Computed values

PBEsol ΔSCF on r²SCAN+rVV10 geometries gives a surface O atom (bonded to 3 Zr, and to Hf of the adsorbate; 1.0 Å below the adsorbate-free surface's top heavy atom) beside the adsorbed product of the step O-Hf(NMe2)3* + H2O → O-Hf(NMe2)2(OH)* + HNMe2 (earlier: Hf(NMe2)4 binds at O-H and loses NMe2 as HNMe2) on hydroxylated monoclinic ZrO2(-111), with 4.5 bridging OH per nm² (coverage 0.75 per nm²) (remark: its lab check passed, but had no case like this; the product may have lower forms) an O 1s BE (vs. E_vac of the adsorbate-free surface, one-point calibration to experiment) of 534.80 eV and an O 1s CLS relative to the substrate component of -0.03 eV.
LAK on r²SCAN geometries gives an O atom (bonded to 2 Ga and 1 Zn at 1.77 to 1.95 Å) in In-Ga-Zn oxide (amorphous, 1:4:1 metal atomic ratio) (defect-free, quenched sample 6) (remark: such values missed their lab check; a learned potential made the glass) a C_Q (e²qQ/h) of ¹⁷O of 3.70 MHz.
DFT (PBEsol) predicts that the band of the antisymmetric C-H stretch of CH3 bonded to In (4 modes per cell) at the reacting site after the step O-SiMe3* + InMe3 → O-InMe2* + SiMe4 (earlier: SiMe3(NMe2) binds at O-H and loses NMe2 as HNMe2) on α-cristobalite SiO2(101) with 4.9 single silanols per nm² (1.6 nm² cell) (remark: not checked against measurements; another conformer than in r2SCAN+rVV10; the product may have lower forms) has an IR band intensity per simulation cell (electric field along the surface normal) of 4.4 km/mol.
r²SCAN on r²SCAN+rVV10 geometries predicts that Al dopant on the Hf site at the 180° (010) domain wall in orthorhombic Pca2_1 HfO2 (with the tetragonal pattern kept and the polar layers in register, at -1% biaxial strain across the polar axis, charge -1, defect at (0, 0, 0) of the non-polar parent's cell, one defect per 53 Å² of wall) (remark: not checked against measurements; the wall slides freely from some places; the wall is held partway through a step, so it depends on the defects' spacing; uncorrected for its images' field, which can attract the wall) has a domain-wall binding energy of the defect (positive = bound) of 0.237 eV.
r2SCAN meta-GGA predicts that Ti migration by the vacancy mechanism in OsAl [Pm-3m] (on Al's site, paired with a vacancy of Al) (remark: in the lowest pair an atom of Os has filled the Al vacancy and left its own site empty) has a net atomic charge of Ti from Bader analysis, lowest-energy state of 1.55 e, a local magnetic moment on Ti in the most stable configuration of 0 μB, a defect relaxation volume in the ground state of 1.6 Å3, a closest Ti-Os contact in the lowest-energy structure of 2.60 angstrom and a closest Ti-Al contact in the lowest-energy structure of 2.96 angstrom.
r2SCAN meta-GGA gives an SnS-type monolayer of Ge2STe (Ge and S above, Ge and Te below) (in a form with no polar shift, on the polar form's lattice) (remark: not checked against measurements; the gap closes away from the polar form, so it's sensitive to the k-mesh) a total energy minus that of the polar form of 709.82 meV per 4-atom cell.
r²SCAN+rVV10//rev-vdW-DF2 gives CH3CH2C adsorbed on the Si/Ti termination of Ti5Si3(0001) (remark: the same calculation in rev-vdW-DF2 missed its lab check; run without spin, with rev-vdW-DF2's change with spin added; the program warned about an electronic state) a formation energy relative to CH4(g) and H2(g) of 1.39 eV.
DD-r²SCAN gives the vacancy-H pair (V(As)–H(i)) in GaAs (net spin 1 μB at charge +1 and 0 μB at charge 0) (remark: one charge is never the lowest (negative U); such values missed their lab check) a reorganization energy in charge state 0, from the optimized geometry of charge state +1 of 0.76 eV.
r²SCAN+rVV10 gives a top Ga atom (originally bonded to 5 F) carrying 2 CO on GaF3(01-12) at its fivefold site (2.01 nm² cell) (remark: a state may be metastable) a Bader charge of the Ga atom of 2.12 e, a sum of the Bader charges of the ligands of 0.17 e, a distance the Ga atom is displaced outwards of 2.38 angstrom, a shortest Ga-surface bond distance, d_min of 1.88 angstrom and a number of remaining Ga–surface bonds of 3.
r²SCAN + one-dimensional multiphonon theory with HSE06 coupling gives the Sc-N pair (Sc(Ga)–N(i)) in GaN (net spin 1 μB at charge +2 and 2 μB at charge +1) (remark: the carrier changes its orbital on the way; one charge would lose its carrier to a band; such values missed their lab check badly, and real capture can be far faster) a direct multiphonon hole capture cross-section at room temperature, charge state +1 of 8.4e-21 cm².
HSE06 hybrid DFT predicts that Hg on Al's site in alpha-Al2O3 [R-3c] (charge +2, spin 1/2, about C1 symmetry, nucleus: O with 3 Al at 1.92 to 2.10 Å and 1 Hg at 2.05 Å, 2.69 Å from the atom with the most spin) has a ¹⁷O A-tensor eigenvalue of smallest magnitude of 0.94 MHz, a ¹⁷O HFC principal value Aii (second largest in magnitude) of 1.37 MHz, a ¹⁷O A-tensor eigenvalue of largest magnitude of -25.3 MHz and a core-polarization contribution to the ¹⁷O isotropic hyperfine coupling constant of 6.84 MHz.
LAK on r²SCAN geometries gives an O atom (bonded to 1 In and 2 Ga at 1.84 to 2.15 Å) in In-Ga-Zn oxide (amorphous, 1:2:1 metal atomic ratio) (defect-free, quenched sample 6) (remark: such values missed their lab check; a learned potential made the glass) a C_Q (e²qQ/h) of ¹⁷O of 3.87 MHz.
r²SCAN with a full core hole predicts that an O atom (neighbours Zn at 1.94 Å (which has 4 O), In at 2.02 Å (6 O), In at 2.08 Å (6 O)) in amorphous indium zinc oxide with an atomic In:Zn ratio of 5:1 (defect-free, quenched sample 3, 1 eV broadening, energy scale calibrated to ZnO's measured peak) (remark: such values missed their lab check; a learned potential made the glass) has a photon energy at which the O K-edge absorption cross section first reaches 0.25 Mb of 531.58 eV, a center of gravity of the O K-edge absorption from 528 to 548 eV of 538.58 eV, a X-ray absorption peak energy Ep (O K edge, 1st of 3 peaks) of 533.1 eV, a position of the 2nd of 3 oxygen K-edge absorption peaks of 538.1 eV and an energy of the 3rd of 3 absorption maxima at the oxygen K edge of 544.7 eV.
harmonic transition-state theory on rev-vdW-DF2 gives the conversion of adsorbed Si2H6 to adsorbed SiH3SiH2 plus adsorbed hydrogen on Rh(211) covered beforehand by 1.7 hfac per nm² (1.78 nm² cell, hfac: hexafluoroacetylacetonate) (remark: this method missed its lab check on clean surfaces' barriers; the layer has a lower arrangement that the search missed; the search may have missed a lower arrangement of the layer; the saddle is mainly another motion than the bond's breaking) a common logarithm of the reaction probability per surface collision from the gas phase at 300 °C, layer blocking not included of -2.8.
r²SCAN ΔSCF on r²SCAN+rVV10 geometries predicts that a surface O atom (bonded to O and 3 La; 2.6 Å below the adsorbate-free surface's top heavy atom) beside reacted Cl2 (split into 2 × Cl (on La)) on hydroxylated h-La2O3(0001) with 10.0 OH nm⁻² (coverage 0.83 per nm²) (remark: its lab check passed, but had no case like this; one of several forms of this termination; the surface is metastable, as it has a lower form; other products may be lower; a little less sure, as it converged slowly) has an O 1s BE (vs. E_vac of the adsorbate-free surface, one-point calibration to experiment) of 534.86 eV.
transition-state theory on RPBE with r²SCAN+rVV10's prefactor predicts that a single Al adatom on Ta(100) (remark: the same calculation in r2SCAN+rVV10 missed its lab check on barriers; the prefactor is assumed, and may be tenfold off) has a per-path rate constant for adatom exchange with a surface atom at 25 °C of 1.4e-16 s⁻¹, a per-path rate constant for adatom exchange with a surface atom at 100 °C of 8.4e-11 s⁻¹, a per-path rate constant for adatom exchange with a surface atom at 250 °C of 0.00032 s⁻¹ and a per-path rate constant for adatom exchange with a surface atom at 400 °C of 1.4 s⁻¹.
HSE06 on r²SCAN geometries predicts that a Ga atom (bonded to 4 O; 3.49 Å from the defect) at an O vacancy holding one H (charge +1; as H on metal; the missing O was bonded to 3 In; nearest metals In at 2.0 Å, In at 2.5 Å, In at 3.2 Å, In at 3.3 Å and Ga at 3.5 Å) in In-Ga-Zn oxide (amorphous, 3:2:1 metal atomic ratio) (remark: such values missed their lab check; a learned potential made the glass; the sign means little, as η is near 1) has a ⁷¹Ga quadrupolar coupling constant C_Q of 15.8 MHz.
LAK ΔSCF on r²SCAN geometries predicts that an In atom (with a share of the trapped electrons; neighbours O at 2.11, 2.13, 2.24 and 2.34 Å; nearest metal Ga at 2.64 Å; 2.55 Å from the defect) at interstitial H (charge -1; as a hydroxyl; nearest metals In at 2.5 Å, Ga at 2.6 Å, In at 2.6 Å, In at 2.7 Å and In at 3.3 Å) in amorphous indium gallium oxide with an atomic In:Ga ratio of 2:1 (remark: not checked against measurements; a learned potential made the glass; metals trap two of the electrons, and in HSE06 such forms are almost never as stable as charge +1; without the cell's charged background, about 0.2 eV higher per unit of positive charge) has an In 3d XPS binding energy shift vs. the mean over In atoms in the defect-free film of -0.46 eV.
HSE06 hybrid DFT gives the Ga-H pair (Ga(Si)–H(i)) in zinc blende Si0.5Ge0.5 [#216] (an ordered alloy, charge -1, spin 1/2, about Cs symmetry, nucleus: Si with 1 H at 1.58 Å and 3 Ge at 2.37 Å, with the most spin) (remark: this charge is never the stable one; probably depends on the cell's size; the isotropic part lacks core polarization) an isotropic HFCC of ²⁹Si of -77.1 MHz and a ²⁹Si anisotropic HFCC A_aniso (A∥ = A_iso + 2A_aniso) of -17.1 MHz.
DD-PBE0 on r²SCAN geometries gives interstitial La in amorphous Na2Si2O5 (charge +3, mean over cells) (remark: not checked against measurements; a learned potential made the glass; a saddle is unconfirmed; a lower path may be missing) an overall barrier to travel 10 Å from the most stable position of 3.35 eV.
r²SCAN+rVV10 gives polar orthorhombic (Pca21) HfO2 with Si on 3.12% of the cation sites and Ce on 3.12% of the cation sites (stress-free, one quasi-random Hf30SiCeO64 cell, uniform polarization reversal with oxygen crossing the cation planes, through Pbcm) (remark: this method missed its lab check; real films switch at far lower fields) an Ec,int from the path's maximum slope, forward direction of 18.2 MV/cm and a homogeneous-switching coercive field from the path's steepest slope, backward of 19.0 MV/cm.
r²SCAN-D4//ωB97X-D3(BJ) gives the gas-phase protolysis NiClI + HI → NiI2 + HCl (remark: the same calculation in ωB97M-V missed its lab check on transition metals' reaction enthalpies) a H(products) − H(reactants) at 298 K of -23.8 kJ mol⁻¹.
r²SCAN-D4//ωB97X-D3(BJ) predicts that the gas-phase abstraction Ir(acac)3 + CH3 → Ir(CH3C(O)CHC(CH2)O)(acac)2 + CH4 (acac: acetylacetonate) (remark: the same calculation in ωB97M-V missed its lab check on transition metals' reaction enthalpies) has a H(products) − H(reactants) at 298 K of -53.3 kJ mol⁻¹.
r²SCAN+rVV10 predicts that a free-standing (111) slab of polar orthorhombic (Pca21) ZrO2 with 6 cation layers (polar axis c, 1×2 cell, with 2 × (OH⁻ added on the positive face and H⁺ added on the negative face), doped with 1 Si for Zr per 92 Å² cell, dopants in the outermost cation layer at the polarization's negative face) (remark: not checked against measurements; sensitive to the arrangement of H; the k-mesh can miss a band edge) has an ionization energy at the positive polar face of 6.38 eV, an ionization energy (IE) at the face with negative polarization charge of 6.41 eV, an electron affinity (positive polarization face) of 2.30 eV, an Eea (negatively polarised face) of 2.32 eV and a computed Eg (counting any surface states) of 4.1 eV.